We ran r2SCAN on PbSnO2Te [I4mm] (remark: doubtful: it includes the strain energy of another functional's geometry) and found that its E_f is -0.96 eV atom⁻¹. When ScCu2InO4 [P2/m] is calculated with PBEsol, the E_f is -1.79 eV atom⁻¹. When HfZrTi2O8 [P422] is calculated with SevenNet-l3i5 (machine-learned potential), the E_f is -3.20 eV atom⁻¹. We ran PBE+rVV10L on Ta4CN [P312] (remark: doubtful: it includes the strain energy of another functional's geometry) and found that its E_f is -0.82 eV atom⁻¹. We ran SevenNet-l3i5 (machine-learned potential) on NbRuCo3Cu3 [P-4m2] and found that its E_f is 0.14 eV atom⁻¹. We ran LDA on MgTiOs2C4 [P4mm] (remark: doubtful: it includes the strain energy of another functional's geometry) and found that its E_f is 0.52 eV atom⁻¹. When CoPtNi2Si4 [Pm] is calculated with PBE, the E_f is -0.56 eV atom⁻¹. When SnPt3S4Se4 [P2/m] is calculated with PBE (remark: doubtful: it includes the strain energy of another functional's geometry), the E_f is -0.35 eV atom⁻¹.